Q: What does r2SCAN+U give for La₅V₂O₁₂ (C2, monoclinic) (remark: the magnetic order is undecided)?
A: The maximum local magnetic moment is 0.75 μ_B, the magnetization is 0.04 T and the energy by which FM order is favored over the best competing order is 0.0 meV per magnetic atom.

Task: estimate the DFT-PBEsol result for Pt₅AgSi (P4/mmm, tetragonal).
Answer: shear modulus G 67 GPa and Young's modulus of elasticity 184 GPa

Task: estimate the hybrid DFT (HSE06) result for Pb2Bi2Po2S3 (P-3m1).
Answer: calculated E_g^dir 0.64 eV

Task: estimate the DFT (r2SCAN) result for CrHf15O32 (Cm).
Answer: shear modulus G 99 GPa and Young's modulus of elasticity 263 GPa

Q: What does DFT (r2SCAN) give for La6WO12 (R-3)?
A: The elongation of the equilibrium morphology is 1, the Wulff shape flatness is 1.01, the fractional area of the dominant set of symmetry-equivalent faces on the Wulff polyhedron is 69 %, the average surface energy of the equilibrium crystal shape is 0.722 J/m2, the nanoparticle formation energy (size 5 nm) is -3.403 eV/atom and the equilibrium morphology sphericity is 0.86.

Task: estimate the r2SCAN+rVV10 result for the (100) surface of Y4Ni3Bi8 (P-42m) (no spin).
Answer: surface energy σ 0.97 J/m2

Q: What does hybrid DFT (HSE06) give for Ho₂SiBr₂ (R-3m, rhombohedral) (remark: 4f levels left out)?
A: The calculated band gap is 0.36 eV.

Q: What does DFT (r2SCAN) give for ErNi4P2 (P42/mnm)?
A: The B_0 is 187 GPa.

Q: What does DD-r2SCANH with spin-orbit coupling give for CdBeS₂ (I-42d, tetragonal)?
A: The calculated band gap is 4.14 eV.

Task: estimate the HSE06+D3 result for BaSn₂O₃ (C2/c, monoclinic).
Answer: net magnetization 0.00 μB per atom

Task: estimate the HSE06+D3 result for In₂GeSe (I-42d, tetragonal).
Answer: volume per atom 28.4 Å³ per atom

Q: What does hybrid DFT (HSE06) give for La2MgMoO6 (P-1)?
A: The calculated band gap is 1.78 eV.